Computed values

amorphous indium gallium zinc oxide with an atomic ratio of In:Ga:Zn = 1:1:2, Zn atom (bonded to 4 O at 1.88 to 2.06 Å), pristine, quenched model 1 by r²SCAN with semicore states (remark: such values missed their lab check; a learned potential made the glass) → quadrupole coupling C_Q of ⁶⁷Zn 24.4 MHz
amorphous In-Ga-Zn oxide (In:Ga:Zn = 4:2:3), Zn atom (bonded to 4 O at 1.94 to 2.06 Å), defect-free, quenched sample 6 by LAK on r²SCAN geometries (remark: such values missed their lab check; a learned potential made the glass) → quadrupole coupling C_Q of ⁶⁷Zn -21.3 MHz
a-InGaZnO4 at a low density of 4.75 g/cm³, Zn atom (bonded to 4 O; 3.82 Å from the defect) at an O vacancy (charge +2; the missing O was bonded to 2 In, 1 Ga and 1 Zn; nearest metals Ga at 2.1 Å, In at 2.2 Å, In at 2.7 Å, Zn at 2.9 Å and Ga at 3.1 Å) by r²SCAN (remark: such values missed their lab check; a learned potential made the glass; includes a lasting rearrangement of the glass; the sign means little, as η is near 1) → quadrupole coupling C_Q of ⁶⁷Zn 29.9 MHz, field-gradient asymmetry η 0.95
amorphous indium gallium zinc oxide with an atomic ratio of In:Ga:Zn = 1:1:4, Zn atom (bonded to 6 O; 3.29 Å from the defect) at an O vacancy (charge 0; the missing O was bonded to 1 In and 3 Zn; nearest metals Zn at 1.5 Å, Zn at 1.7 Å, Zn at 1.8 Å, In at 2.3 Å and Zn at 3.3 Å) by HSE06 on r²SCAN geometries (remark: such values missed their lab check; a learned potential made the glass) → quadrupole coupling C_Q of ⁶⁷Zn 13.9 MHz
amorphous indium-zinc oxide (1:3 In:Zn), Zn atom (bonded to 4 O; 3.96 Å from the defect) at an O vacancy (charge +2; the missing O was bonded to 3 In and 1 Zn; nearest metals Zn at 1.7 Å, In at 2.6 Å, In at 2.7 Å, In at 2.8 Å and Zn at 3.2 Å) by r²SCAN (remark: such values missed their lab check; a learned potential made the glass; includes a lasting rearrangement of the glass) → quadrupole coupling C_Q of ⁶⁷Zn 24.9 MHz, field-gradient asymmetry η 0.55